Simulation summary

Within HSE06 (partly with r²SCAN force constants) + T-matrix, Ca on C's site in 4H-SiC in P63mc (4H polytype, hexagonal (h) C site, charge +2, Ca relaxed off the site) (remark: not checked against measurements; the defect's scattering is probably a little low; a charged defect's resonance can depend on the cell's size; rough, as its electronic state depends on the k-points) is found to have a lowest resonant phonon-scattering frequency (sharp or broad, from the scattering phase shifts) of 3.9 THz. Within r²SCAN + T-matrix, a platinum-for-indium substitution in ZnInGaO₄ in R3m, No. 160 (ordered model, q = +1) (remark: not checked against measurements; the defect's scattering is probably a little low; a charged defect's resonance can depend on the cell's size; the real, disordered material conducts heat much less well) is found to have a lowest resonant phonon-scattering frequency (sharp or broad, from the scattering phase shifts) of 2.6 THz.